Computed values

AlCl₃F(a) → AlCl₂F(a) + Cl(a) on the Al-terminated (100) face of RuAl was studied in r2SCAN+rVV10//rev-vdW-DF2 (remark: the same calculation in rev-vdW-DF2 missed its lab check), where its activation barrier from the adsorbed reactant equals 0.27 eV.
Within LAK on r2SCAN geometries, an O atom (bonded to 2 Ga and 1 Zn; 3.87 Å from the defect) at interstitial H (charge -1; as a hydroxyl; nearest metals Ga at 2.4 Å, In at 2.7 Å, In at 2.8 Å, Ga at 3.1 Å and Zn at 3.4 Å) in amorphous In-Ga-Zn oxide (In:Ga:Zn = 1:3:2) (remark: such values missed their lab check; a learned potential made the glass; metals trap two of the electrons, and in HSE06 such forms are almost never as stable as charge +1) is found to have a quadrupole coupling C_Q of ¹⁷O of 4.60 MHz.
Within r2SCAN, the complex formed by a substitutional F impurity at the O site and a Si vacancy (F_O–V_Si) in quartz (SiO2) [P3221, no. 154] (charge -3, C1 symmetry, local vibrational mode: the only one found about its light atoms, mainly a stretch of Si-F, in a phonon gap) (remark: further local modes may be missing) is found to have a share of the mode's kinetic energy (on the defect's F) of 0.49, a share of the mode's kinetic energy (on a Si 1.57 Å from the defect's F) of 0.43 and an angle of the motion from the c axis (for the defect's F) of 41 degrees.
Ta(NH3)Cl2* dissociation to Ta(NH2)Cl2* + H* over ε-TaN(10-11) with N termination was studied in harmonic transition-state theory on optB88-vdW//rev-vdW-DF2 (remark: the same calculation in rev-vdW-DF2 missed its lab check on barriers), where its log10 of the forward rate constant in s⁻¹ (200 °C) equals 6.1, its log10 of the forward rate constant in s⁻¹ (300 °C) equals 7.2, its log10 of the forward rate constant in s⁻¹ (400 °C) equals 7.9 and its log10 of the backward rate constant in s⁻¹ (300 °C, per site at unit coverages) equals -5.4.